First-principles data

- (0001)-oriented 4H-SiC surface bearing one H per top Si atom, recoil ejection of C from the surface, kick along the outward normal to the C atom, which has 4 C-Si bonds to the surface and lies 2.10 Å below the highest atom, 0.98 nm² cell at 0 K, one trajectory after a recoil of 19.71 eV: r2SCAN molecular dynamics C height change z(33.01 fs) − z(0) 3.52 Å, C height change z(43.8 fs) − z(0) 4.04 Å, C height change z(55.57 fs) − z(0) 4.53 Å, C height change z(69.99 fs) − z(0) 5.02 Å